* γ′-Fe₃NiN, Co dopant on a Ni site (Co_Ni), 1 in 8: optPBE-vdW density of states N(E) averaged over approximately EF ± 0.4 eV 1.148 states/eV per atom, degree of spin polarisation around EF -39.30 %, total magnetic moment per cell 56.87 Bohr magnetons, maximum site-projected spin moment 2.073 Bohr magnetons
* NbNi₁₄Zn in P4/mmm, tetragonal, Ru dopant on a Ni site (Ru_Ni) (site 4 of 5), 1 in 28: r²SCAN+rVV10 density of states N(E) averaged over approximately EF ± 0.4 eV 0.977 states/eV per atom, degree of spin polarisation around EF -65.56 %, total magnetic moment per cell 15.34 Bohr magnetons, maximum site-projected spin moment 0.980 Bohr magnetons
* γ-titanium monoaluminide, Zr dopant on a Ti site (Zr_Ti), 1 in 16: DFT (PBEsol) density of states N(E) averaged over approximately EF ± 0.4 eV 0.892 states/eV per atom
* MnFe₇Pt₃Ni₃ in P4mm, tetragonal, Zn dopant on a Fe site (Zn_Fe) (site 6 of 7), 14.3% Zn: DFT (PBEsol) density of states N(E) averaged over approximately EF ± 0.4 eV 0.912 states/eV per atom, degree of spin polarisation around EF -31.12 %, total magnetic moment per cell 22 Bohr magnetons, maximum site-projected spin moment 2.865 Bohr magnetons